Simulation summary

optB88-vdW predicts that the neutral La vacancy in LaPt4Zn [#216] (24-atom supercell) has an average DOS within approximately ±0.4 eV of the Fermi level of 0.639 states/eV per atom. SOGGA predicts that a substitutional O impurity at the C site (site 1 of 2) in Ti6C3N2 [#12] (substitution level 1/9) has an average DOS within approximately ±0.4 eV of the Fermi level of 0.336 states/eV per atom. r²SCAN+rVV10 predicts that a substitutional Au impurity at the Zn site in InGaZnO4 [#160] (substitution level 1/4) has a ΔE_sub of 5.2 eV. r²SCAN gives a (10-11)-oriented film of Mg8Ag6Sn (≈13-Å-thick layer with the outermost Ag substituted by Zn, indices in the ordered crystal's lattice basis) an average DOS within approximately ±0.2 eV of the Fermi level of 0.401 states/eV per atom. PET-OMat-S (machine-learned potential) gives KMo3Te3 [#176] an elastic constant C44 of 12.73 GPa, a Hill-averaged Poisson ratio of 0.236, a polycrystalline P-wave velocity of 2.790 km/s, a polycrystalline shear wave velocity of 1.639 km/s and an elastic Debye temperature θ_D of 178.2 K. r²SCAN+SOC gives a (100)-oriented surface of CuAsSe [#62] (5.8 Å thick layer) an electron affinity χ of 4.5 eV. r²SCAN gives MgNb2Ir2 [#127] an average DOS within approximately ±0.4 eV of the Fermi level of 0.591 states/eV per atom. r²SCAN+D3(BJ) predicts that a substitutional Ti impurity at the Cu site in chalcopyrite CuAlSe2 [#122] (substitution level 1/10) (remark: doubtful: it includes the strain energy of another functional's geometry) has a ΔE_sub of 0.9 eV.